c-boron nitride, V_N, q = +3, without phonon-carrier scattering
functional: PBEsol (partly with r²SCAN force constants) + T-matrix and Boltzmann transport
remark: the same calculation in r2SCAN missed its lab check on dopants that give free carriers; the defect's scattering is probably a little low; a lower structure may have been missed; this charge state may not be the stable one
lattice thermal conductivity (LTC) with 1 × 10^17 defects/cm^3 at T = 300 K: 866 W m-1 K-1
lattice component of the thermal conductivity at 300 K with 1 × 10¹⁸ defects per cm³: 844 W m-1 K-1
phononic thermal conductivity at 300 K with 1 × 10¹⁹ defects per cubic centimetre: 692 W m-1 K-1
k<sub>ph</sub> (300 K, defect conc. 1e20 cm⁻³): 333 W m-1 K-1
κ<sub>L</sub> at 300 K with 1 × 10²¹ defects/cm³: 112 W m-1 K-1

O interstitial near the SiO<sub>2</sub>/Si<sub>3</sub>N<sub>4</sub> interface, z = 5.5 Å into a-SiO<sub>2</sub> (z = 0 at interface 1), nearest bonded atoms 2 Si at q = 0 and 2 Si at q = -2
functional: HSE06
remark: one site in one model; the defect moves or rebonds away from this site
net magnetic moment (spin only) in charge state 0: 0.00 μB
distance from the O atom to its nearest bonded neighbor, Si, in the 0 charge state: 1.612 angstrom
intrinsic atomic orbital (IAO) partial charge of O in charge state 0: -0.91 e

YNiAl4 (Cmcm), r2SCAN structure, axes a < c < b
functional: r²SCAN + spin-orbit coupling
ρ₀λ product along a (constant mean free path approximation): 12.2 ×10⁻¹⁶ Ω m²
product of bulk resistivity and electron mean free path for current along b, with constant mean free path: 33.7 ×10⁻¹⁶ Ω m²
ρ₀λ product along c (constant mean free path approximation): 14.7 ×10⁻¹⁶ Ω m²
ρ·λ (constant-MFP model, with ρ taken as 3/Tr σ): 16.7 ×10⁻¹⁶ Ω m²

β-Si3N4 (P63/m), C on Si's site next to interstitial H, net spin 1 μB at charge 0 and 0 μB at charge -1, in a metastable form at charge -1
functional: DD-r²SCAN
remark: one charge is never the lowest (negative U); it has rearranged away from the named sites
(0/1-) charge transition level above the VBM: 4.70 eV
(0/1-) charge transition level below the CBM: 2.25 eV